NaAgMoO4 (Pnma); r2SCAN; average Bader charge of Na: 0.90 e; average Bader charge of Ag: 0.70 e; average Bader charge of Mo: 2.67 e; average Bader charge of O: -1.07 e
C10H7N3O5Zn (No. 9); r2SCAN+rVV10; average Bader charge of Zn: 1.41 e; average Bader charge of C: 0.59 e; average Bader charge of O: -1.26 e; average Bader charge of N: -1.01 e; average Bader charge of H: 0.29 e
Y3Zn2In2 (No. 12); r2SCAN; average Bader charge of Y: 1.56 e; average Bader charge of Zn: -0.81 e; average Bader charge of In: -1.53 e
FrCeS2 (No. 194); r2SCAN+rVV10; average Bader charge of Fr: 0.79 e; average Bader charge of Ce: 1.89 e; average Bader charge of S: -1.34 e
Hf4SiTe5 (No. 12); r2SCAN+rVV10; average Bader charge of Hf: 1.68 e; average Bader charge of Si: -1.94 e; average Bader charge of Te: -0.96 e
Li3PaSe4 (No. 13); r2SCAN; average Bader charge of Li: 0.91 e; average Bader charge of Pa: 2.17 e; average Bader charge of Se: -1.22 e
CaPdIn4 (No. 63); r2SCAN; average Bader charge of Ca: 1.38 e; average Bader charge of Pd: -1.06 e; average Bader charge of In: -0.08 e
SrCaAgIn (No. 216); r2SCAN; average Bader charge of Sr: 1.28 e; average Bader charge of Ca: 1.34 e; average Bader charge of Ag: -1.17 e; average Bader charge of In: -1.45 e
PdPt6Ag (No. 38); r2SCAN; average Bader charge of Pd: 0.13 e; average Bader charge of Pt: -0.07 e; average Bader charge of Ag: 0.31 e
BaMn3(BO3)4 (No. 155); r2SCAN+U; average Bader charge of Ba: 1.63 e; average Bader charge of Mn: 1.97 e; average Bader charge of B: 2.41 e; average Bader charge of O: -1.43 e
CuNb2O6 (copper(II) niobate) (No. 2); r2SCAN+U; average Bader charge of Cu: 1.31 e; average Bader charge of Nb: 2.82 e; average Bader charge of O: -1.16 e
(NH4)2PO3F·H2O (No. 14); r2SCAN+rVV10; average Bader charge of N: -1.23 e; average Bader charge of H: 0.53 e; average Bader charge of P: 3.87 e; average Bader charge of O: -1.48 e; average Bader charge of F: -0.85 e